Computed values

## Ga₈Rh (#12)
r2SCAN results
net magnetization: 0.00 Bohr magnetons per atom

## BeHfSi (#109)
r²SCAN+rVV10 results
Drude plasma frequency for E ∥ a: 2.18 eV
b-axis plasma energy ħω_p: 2.18 eV
Drude plasma frequency for E ∥ c: 2.19 eV
free-carrier plasma frequency along the direction where it is highest: 2.19 eV

## Rb6BaHfNb6O21 (R3)
r2SCAN results
volume per atom: 13.7 Å³ per atom

## trifluoramine oxide (NOF₃) (#160)
r²SCAN+rVV10 results
volume per atom: 13.8 Å³ per atom

## Ga₆LiSi (#166), temperature: 900, bands: hse06, carriers: electrons, doping: 19
r²SCAN's bands fitted to HSE06's (with spin-orbit coupling) results
band-gap energy of the bands employed, from HSE06 with spin-orbit coupling (SOC): 0.52 eV

## MgSnN2 (R-3m)
r²SCAN+rVV10 results
LTC in the direction of easiest heat flow at 300 K from the phonon Boltzmann equation at the r2SCAN level: 20.84 W m⁻¹ K⁻¹
increase in lattice thermal conductivity on isotopic purification at 300 K (dispersion-corrected r2SCAN): 4.5 %

## Zr2TiCu3 (P63/mmc)
r2SCAN results
theoretical band gap: 0.00 eV

## ZnI2Cl (C2)
r²SCANh results
theoretical band gap: 2.77 eV

## BeHfGe (#187), (112̄1) surface
PBEsol results
work function: 4.13 eV

## TiVH3 (R3m)
r2SCAN results
formation enthalpy: -0.36 eV per atom

## NiCoP₄ (#12), without spin polarization
r2SCAN results
volume per atom: 13.4 Å³ per atom

## FeMg₄O₅ (#87)
r²SCAN+U results
crystallographic density Dx: 4.07 g cm⁻³
decomposition energy (negative if stable): 8 meV atom⁻¹